crystal; space group; theory; result
Na2TlTaTe4; I-42m, no. 121; HSEsol; magnetic moment 0.00 μB/atom
LiCrS2; P-3m1; r2SCAN+rVV10; magnetic moment 0.00 μB/atom
Ra2NiIrO6; Fm-3m, no. 225; DFT (r2SCAN); "calculated density 9.77 g/cm^3; energy above the lowest-energy combination of other phases 25 meV atom⁻¹; E_coh 4.99 eV per atom"
perovskite DyCoO3; -; DFT (r2SCAN); "spin polarisation of the current along its most favourable direction 0.0 %; largest altermagnetic splitting between spin-up and spin-down bands 0.00 eV; average altermagnetic spin splitting 0.000 eV"